{"formula": "Ba3Sr4O7", "sg": "Immm", "case": "(107) surface, atoms: as cut", "xc": "r²SCAN+rVV10", "E_vac − E_VBM (semilocal DFT) [eV]": 3.86, "electron affinity at the semilocal level [eV]": 1.06}
{"formula": "ordered Mg0.75Zn0.25Se", "sg": "#31", "xc": "DFT-HSE06", "E_form [eV/atom]": -1.27}